Computed values

At the r2SCAN+rVV10 level, the etch step (*Ge)GeF3 → *GeF + GeF2(g) (GeF2 leaving; once the site has reacted with 2 HF) on Ge(111), with one H on each top Ge atom (1.25 nm² cell) (remark: so low a frequency is only rough) shows a ν_imag(TS) (lower bound) of 88 cm^-1.